crystal & system & functional & remark & result \\
\hline
Pca2₁ HfO$_{2}$ & (111) film, equibiaxial strain 0%, single domain, long axis labelled 1, polarization axis labelled 3 with its sense taken from the fluorite parent & r2SCAN+rVV10 & not checked against measurements & clamped-film piezoelectric coefficient d$_{33}$,f along the film normal -1.78 pm/V \\
wurtzite ZnO with La on 12.5% of the cation sites and compensating vacancies on 6.25% of the cation sites & stress-free, one quasi-random Zn39La6O48 cell, single domain & HSE & the same calculation in r2SCAN+rVV10 missed its lab check & effective thin-film piezoelectric constant d33,f, clamped in plane, along c 6.63 pm/V \\